Relaxed structures from a DFT study of SiH3 adsorbed on Si-terminated tetragonal WSi2(112) precovered with 4.0 N(CH3)2 per nm²

They can include metastable forms and reference structures, such as a clean host or a free molecule. Learned potentials proposed many of the starting structures, and made any amorphous part.

A slab (C10H33N5Si61W24), relaxed in rev-vdW-DF2 with the first 48 atoms held:
133
Lattice="12.8777 0 0 -3.2607 9.6582 0 0 0 25" pbc="T T F"
Si 3.079 3.092 6
Si 9.518 3.092 6
Si -0.154 6.311 6
Si 6.285 6.311 6
Si 3.051 9.531 6
Si 9.49 9.531 6
Si 5.51 2.3 6.67
Si 11.949 2.3 6.67
Si 2.276 5.519 6.67
Si 8.715 5.519 6.67
Si -0.957 8.739 6.67
Si 5.482 8.739 6.67
W 1.479 1.485 7.322
W 7.918 1.485 7.322
W 4.685 4.705 7.322
W 11.124 4.705 7.322
W 1.451 7.924 7.322
W 7.89 7.924 7.322
Si 3.887 0.671 7.973
Si 10.326 0.671 7.973
Si 0.654 3.89 7.973
Si 7.093 3.89 7.973
Si 3.86 7.109 7.973
Si 10.299 7.109 7.973
Si 3.085 3.098 8.643
Si 9.524 3.098 8.643
Si -0.148 6.317 8.643
Si 6.29 6.317 8.643
Si 3.057 9.537 8.643
Si 9.496 9.537 8.643
W 5.493 2.283 9.294
W 11.932 2.283 9.294
W 2.26 5.503 9.294
W 8.699 5.503 9.294
W -0.973 8.722 9.294
W 5.465 8.722 9.294
Si 1.462 1.468 9.946
Si 7.901 1.468 9.946
Si 4.668 4.688 9.946
Si 11.107 4.688 9.946
Si 1.435 7.907 9.946
Si 7.874 7.907 9.946
Si 3.893 0.676 10.616
Si 10.332 0.676 10.616
Si 0.66 3.896 10.616
Si 7.099 3.896 10.616
Si 3.866 7.115 10.616
Si 10.304 7.115 10.616
W 3.082 3.098 11.248
W -0.153 6.318 11.243
W 9.525 3.098 11.262
W 6.292 6.321 11.271
W 3.055 9.537 11.27
W 9.493 9.535 11.251
Si 5.507 2.302 11.897
Si 11.957 2.299 11.88
Si 2.282 5.518 11.884
Si 8.716 5.514 11.887
Si -0.954 8.742 11.885
Si 5.474 8.746 11.889
Si 1.439 1.458 12.786
Si 7.892 1.47 12.803
Si 4.658 4.684 12.787
Si 11.088 4.681 12.776
Si 1.413 7.904 12.791
Si 7.865 7.914 12.764
W 3.896 0.693 13.146
W 10.355 0.695 13.141
W 0.678 3.925 13.145
W 7.113 3.914 13.15
W 10.319 7.134 13.145
W 3.87 7.122 13.152
Si 3.004 3.063 13.85
Si -0.233 6.292 13.831
Si 9.467 3.058 13.876
Si 6.243 6.306 13.878
Si 2.997 9.506 13.877
Si 9.433 9.496 13.86
Si 11.971 2.428 14.488
Si 5.354 2.55 14.514
Si 8.718 5.653 14.498
Si 2.175 5.751 14.523
Si 5.514 8.812 14.511
Si -0.989 8.891 14.53
N 12.115 2.239 16.212
H 1.234 2.911 16.245
N 8.807 5.447 16.236
H 10.909 5.605 16.233
H 7.605 0.993 16.306
N 2.05 5.867 16.251
N -0.987 8.808 16.269
N 5.521 8.903 16.261
H 0.193 4.886 16.441
H 3.848 6.941 16.373
H 0.936 9.651 16.393
H 10.188 1.447 16.485
H 6.765 5.063 16.528
H 7.107 7.539 16.528
H 10.006 7.879 16.481
H 1.016 1.244 16.807
C 0.564 2.251 16.811
Si 4.809 2.88 16.8
H 10.291 4.029 16.79
C 10.107 5.121 16.807
H 7.83 3.684 16.925
C 7.918 0.171 16.969
C 11.171 1.447 16.974
C 7.736 4.793 16.958
C 0.906 5.461 17.046
C 3.038 6.593 17.028
H 11.501 0.393 17.061
H 3.385 2.511 17.063
H 4.919 4.33 17.141
C 6.3 8.017 17.105
C -2.054 8.278 17.097
C 0.147 9.26 17.053
H 3.738 9.349 17.363
H 0.382 6.345 17.458
H 2.583 7.474 17.518
H 5.689 7.218 17.57
H 0.57 8.428 17.647
H -1.677 7.469 17.747
H 3.113 0.396 17.763
H 8.452 0.619 17.828
H 5.657 2.131 17.79
H 3.467 5.952 17.82
H -2.464 9.063 17.762
H 0.512 2.608 17.855
H 1.226 4.835 17.899
H 10.163 5.461 17.857
H 6.773 8.588 17.926
H 11.064 1.857 17.997
H 7.742 5.102 18.02

A slab (C10H33N5Si61W24), relaxed in rev-vdW-DF2 with the first 48 atoms held:
133
Lattice="12.8777 0 0 -3.2607 9.6582 0 0 0 25" pbc="T T F"
Si 3.079 3.092 6
Si 9.518 3.092 6
Si -0.154 6.311 6
Si 6.285 6.311 6
Si 3.051 9.531 6
Si 9.49 9.531 6
Si 5.51 2.3 6.67
Si 11.949 2.3 6.67
Si 2.276 5.519 6.67
Si 8.715 5.519 6.67
Si -0.957 8.739 6.67
Si 5.482 8.739 6.67
W 1.479 1.485 7.322
W 7.918 1.485 7.322
W 4.685 4.705 7.322
W 11.124 4.705 7.322
W 1.451 7.924 7.322
W 7.89 7.924 7.322
Si 3.887 0.671 7.973
Si 10.326 0.671 7.973
Si 0.654 3.89 7.973
Si 7.093 3.89 7.973
Si 3.86 7.109 7.973
Si 10.299 7.109 7.973
Si 3.085 3.098 8.643
Si 9.524 3.098 8.643
Si -0.148 6.317 8.643
Si 6.29 6.317 8.643
Si 3.057 9.537 8.643
Si 9.496 9.537 8.643
W 5.493 2.283 9.294
W 11.932 2.283 9.294
W 2.26 5.503 9.294
W 8.699 5.503 9.294
W -0.973 8.722 9.294
W 5.465 8.722 9.294
Si 1.462 1.468 9.946
Si 7.901 1.468 9.946
Si 4.668 4.688 9.946
Si 11.107 4.688 9.946
Si 1.435 7.907 9.946
Si 7.874 7.907 9.946
Si 3.893 0.676 10.616
Si 10.332 0.676 10.616
Si 0.66 3.896 10.616
Si 7.099 3.896 10.616
Si 3.866 7.115 10.616
Si 10.304 7.115 10.616
W 3.082 3.098 11.248
W -0.153 6.318 11.243
W 9.525 3.098 11.261
W 6.292 6.321 11.271
W 3.055 9.537 11.27
W 9.493 9.535 11.25
Si 5.507 2.302 11.897
Si 11.957 2.299 11.88
Si 2.282 5.518 11.884
Si 8.716 5.515 11.887
Si -0.954 8.742 11.885
Si 5.474 8.746 11.889
Si 1.439 1.458 12.785
Si 7.892 1.47 12.804
Si 4.658 4.684 12.787
Si 11.088 4.681 12.776
Si 1.413 7.904 12.791
Si 7.865 7.913 12.763
W 3.896 0.693 13.146
W 10.355 0.695 13.141
W 0.678 3.925 13.145
W 7.113 3.914 13.15
W 10.319 7.135 13.145
W 3.87 7.122 13.152
Si 3.004 3.063 13.85
Si -0.233 6.293 13.831
Si 9.467 3.057 13.876
Si 6.244 6.305 13.879
Si 2.998 9.505 13.877
Si 9.433 9.496 13.86
Si 11.971 2.427 14.488
Si 5.355 2.549 14.514
Si 8.72 5.651 14.498
Si 2.175 5.751 14.522
Si 5.518 8.808 14.511
Si -0.99 8.892 14.53
N 12.113 2.239 16.212
H 1.23 2.915 16.248
N 8.813 5.445 16.235
H 10.913 5.616 16.23
H 7.614 0.992 16.304
N 2.05 5.869 16.251
N -0.988 8.812 16.269
N 5.523 8.898 16.261
H 0.193 4.889 16.442
H 3.847 6.945 16.372
H 0.935 9.654 16.392
H 10.187 1.446 16.483
H 6.773 5.051 16.53
H 7.106 7.53 16.53
H 10.004 7.884 16.483
H 1.015 1.248 16.812
C 0.561 2.254 16.814
Si 4.81 2.883 16.799
H 10.306 4.036 16.787
C 10.114 5.126 16.805
H 7.844 3.678 16.927
C 7.921 0.168 16.968
C 11.168 1.445 16.973
C 7.745 4.786 16.959
C 0.906 5.464 17.046
C 3.038 6.595 17.027
H 11.499 0.391 17.058
H 3.387 2.515 17.064
H 4.921 4.334 17.137
C 6.3 8.011 17.105
C -2.055 8.283 17.098
C 0.146 9.264 17.053
H 3.739 9.35 17.357
H 0.383 6.348 17.458
H 2.582 7.477 17.518
H 5.688 7.212 17.571
H 0.569 8.432 17.647
H -1.678 7.475 17.749
H 3.112 0.4 17.763
H 8.455 0.613 17.829
H 5.659 2.136 17.79
H 3.468 5.954 17.819
H -2.465 9.069 17.762
H 0.506 2.613 17.858
H 1.226 4.838 17.9
H 10.17 5.466 17.855
H 6.774 8.581 17.926
H 11.061 1.854 17.995
H 7.751 5.097 18.021

A slab (C10H33N5Si61W24), relaxed in rev-vdW-DF2 with the first 48 atoms held:
133
Lattice="12.8777 0 0 -3.2607 9.6582 0 0 0 25" pbc="T T F"
Si 3.079 3.092 6
Si 9.518 3.092 6
Si -0.154 6.311 6
Si 6.285 6.311 6
Si 3.051 9.531 6
Si 9.49 9.531 6
Si 5.51 2.3 6.67
Si 11.949 2.3 6.67
Si 2.276 5.519 6.67
Si 8.715 5.519 6.67
Si -0.957 8.739 6.67
Si 5.482 8.739 6.67
W 1.479 1.485 7.322
W 7.918 1.485 7.322
W 4.685 4.705 7.322
W 11.124 4.705 7.322
W 1.451 7.924 7.322
W 7.89 7.924 7.322
Si 3.887 0.671 7.973
Si 10.326 0.671 7.973
Si 0.654 3.89 7.973
Si 7.093 3.89 7.973
Si 3.86 7.109 7.973
Si 10.299 7.109 7.973
Si 3.085 3.098 8.643
Si 9.524 3.098 8.643
Si -0.148 6.317 8.643
Si 6.29 6.317 8.643
Si 3.057 9.537 8.643
Si 9.496 9.537 8.643
W 5.493 2.283 9.294
W 11.932 2.283 9.294
W 2.26 5.503 9.294
W 8.699 5.503 9.294
W -0.973 8.722 9.294
W 5.465 8.722 9.294
Si 1.462 1.468 9.946
Si 7.901 1.468 9.946
Si 4.668 4.688 9.946
Si 11.107 4.688 9.946
Si 1.435 7.907 9.946
Si 7.874 7.907 9.946
Si 3.893 0.676 10.616
Si 10.332 0.676 10.616
Si 0.66 3.896 10.616
Si 7.099 3.896 10.616
Si 3.866 7.115 10.616
Si 10.304 7.115 10.616
W 9.519 3.099 11.247
W 9.49 9.539 11.243
W 3.086 3.098 11.272
W -0.15 6.316 11.263
W 6.291 6.316 11.258
W 3.057 9.539 11.259
Si 5.501 2.309 11.895
Si 11.95 2.304 11.883
Si 2.282 5.513 11.895
Si 8.722 5.522 11.883
Si -0.954 8.736 11.885
Si 5.487 8.734 11.883
Si 1.444 1.467 12.79
Si 7.884 1.472 12.755
Si 4.656 4.687 12.809
Si 11.086 4.682 12.787
Si 1.422 7.908 12.773
Si 7.854 7.898 12.789
W 3.908 0.681 13.149
W 10.339 0.703 13.148
W 0.662 3.905 13.145
W 7.119 3.918 13.146
W 3.884 7.138 13.146
W 10.32 7.141 13.149
Si 9.447 3.07 13.85
Si 9.407 9.524 13.827
Si 3.025 3.057 13.889
Si -0.216 6.289 13.868
Si 6.23 6.277 13.869
Si 3.008 9.497 13.863
Si 5.658 2.241 14.502
Si 11.858 2.521 14.522
Si 2.162 5.738 14.513
Si 8.723 5.662 14.513
Si 5.495 8.871 14.5
Si -1.088 8.99 14.511
N 8.788 5.584 16.249
N 5.57 8.695 16.229
N -1.246 9.135 16.242
N 11.809 2.58 16.26
H 0.754 3.621 16.344
H 4.058 4.693 16.326
N 2.199 5.69 16.264
H -2.117 6.327 16.322
H 7.606 9.214 16.278
H 3.95 0.243 16.383
H 3.625 7.918 16.447
H 9.672 8.39 16.422
H 9.94 1.631 16.501
H 6.856 4.793 16.502
H 0.514 6.932 16.527
Si 6.188 1.875 16.789
H 7.674 1.974 16.901
H 7.248 7.583 16.896
C 6.882 8.626 16.855
C 3.045 0.163 16.996
C 0.009 3.18 17.021
C 3.18 4.88 16.963
C 10.039 5.796 16.96
C 4.581 7.953 16.984
C -2.493 9.016 16.974
H 0.306 0.349 17.138
C 10.729 2.104 17.101
C 7.764 4.995 17.089
C 1.292 6.428 17.122
H 4.919 6.912 17.153
H 5.822 0.521 17.306
H 2.733 1.188 17.287
H 2.772 3.893 17.269
H 10.492 4.836 17.261
H 8.106 4.046 17.538
H 0.51 2.434 17.671
H 5.586 2.877 17.734
H 10.276 2.937 17.672
H -0.379 3.978 17.682
H 1.828 7.207 17.701
H 11.099 1.372 17.841
H 3.53 5.39 17.877
H 7.495 5.678 17.919
H 0.786 5.765 17.85
H 9.868 6.388 17.877
H 6.839 9.019 17.886
H 0.036 9.268 17.921
H 4.42 8.425 17.971
H -2.32 8.553 17.962

A slab (C10H30N5Si60W24), relaxed in rev-vdW-DF2 with the first 48 atoms held:
129
Lattice="12.8777 0 0 -3.2607 9.6582 0 0 0 25" pbc="T T F"
Si 3.079 3.092 6
Si 9.518 3.092 6
Si -0.154 6.311 6
Si 6.285 6.311 6
Si 3.051 9.531 6
Si 9.49 9.531 6
Si 5.51 2.3 6.67
Si 11.949 2.3 6.67
Si 2.276 5.519 6.67
Si 8.715 5.519 6.67
Si -0.957 8.739 6.67
Si 5.482 8.739 6.67
W 1.479 1.485 7.322
W 7.918 1.485 7.322
W 4.685 4.705 7.322
W 11.124 4.705 7.322
W 1.451 7.924 7.322
W 7.89 7.924 7.322
Si 3.887 0.671 7.973
Si 10.326 0.671 7.973
Si 0.654 3.89 7.973
Si 7.093 3.89 7.973
Si 3.86 7.109 7.973
Si 10.299 7.109 7.973
Si 3.085 3.098 8.643
Si 9.524 3.098 8.643
Si -0.148 6.317 8.643
Si 6.29 6.317 8.643
Si 3.057 9.537 8.643
Si 9.496 9.537 8.643
W 5.493 2.283 9.294
W 11.932 2.283 9.294
W 2.26 5.503 9.294
W 8.699 5.503 9.294
W -0.973 8.722 9.294
W 5.465 8.722 9.294
Si 1.462 1.468 9.946
Si 7.901 1.468 9.946
Si 4.668 4.688 9.946
Si 11.107 4.688 9.946
Si 1.435 7.907 9.946
Si 7.874 7.907 9.946
Si 3.893 0.676 10.616
Si 10.332 0.676 10.616
Si 0.66 3.896 10.616
Si 7.099 3.896 10.616
Si 3.866 7.115 10.616
Si 10.304 7.115 10.616
W 3.083 3.096 11.262
W 9.513 3.098 11.253
W -0.151 6.32 11.267
W 6.293 6.308 11.267
W 3.055 9.542 11.257
W 9.493 9.535 11.251
Si 5.508 2.305 11.868
Si 11.952 2.305 11.878
Si 2.279 5.513 11.89
Si 8.72 5.518 11.884
Si -0.959 8.737 11.881
Si 5.491 8.731 11.888
Si 7.901 1.477 12.737
Si 1.443 1.461 12.789
Si 4.647 4.701 12.779
Si 11.078 4.674 12.805
Si 1.421 7.912 12.767
Si 7.856 7.905 12.796
W 10.352 0.7 13.143
W 0.659 3.906 13.146
W 3.875 7.132 13.135
W 3.913 0.695 13.165
W 7.12 3.915 13.174
W 10.32 7.137 13.162
Si 3.013 9.503 13.843
Si 2.988 3.106 13.878
Si 9.473 3.063 13.863
Si -0.224 6.282 13.871
Si 6.223 6.317 13.883
Si 9.417 9.512 13.85
Si 5.437 2.438 14.322
Si 11.933 2.432 14.511
Si 8.694 5.675 14.517
Si 2.13 5.819 14.513
Si -1.04 8.947 14.513
Si 5.372 9.011 14.505
N 11.944 2.361 16.246
H 4.208 5.039 16.172
N 8.747 5.453 16.25
H 4.089 0.311 16.336
N 2.246 5.797 16.258
H 10.784 5.989 16.332
H 7.336 8.237 16.336
N 5.349 8.939 16.256
N -1.064 9.055 16.252
H 10.189 1.201 16.416
H 0.795 3.548 16.382
H 6.775 4.738 16.465
H 9.909 8.184 16.5
H 6.68 0.061 16.592
H 0.367 6.675 16.626
C 3.396 5.19 16.902
C 10.048 5.405 16.904
C 6.399 8.176 16.911
C 3.232 0.102 16.99
C 10.976 1.637 17.046
C 0.115 2.977 17.032
H 8.028 3.595 17.011
H 10.422 4.366 16.968
C 7.752 4.67 16.963
H 6.135 7.102 17.005
H 3.588 7.996 17.03
C 4.109 8.973 17.016
C -2.196 8.7 17.087
C 1.236 6.284 17.177
H 3.144 4.203 17.346
H 2.859 1.067 17.39
H -2.648 9.603 17.541
H 11.459 0.82 17.614
H 0.708 2.217 17.579
H 3.786 5.833 17.713
H 10.495 2.311 17.785
H -0.315 3.663 17.788
H 1.636 7.109 17.799
H 0.319 9.154 17.847
H 0.887 5.492 17.865
H 9.983 5.815 17.928
H -1.884 8.034 17.914
H 6.589 8.571 17.926
H 7.648 5.043 17.999
H 4.322 9.272 18.058
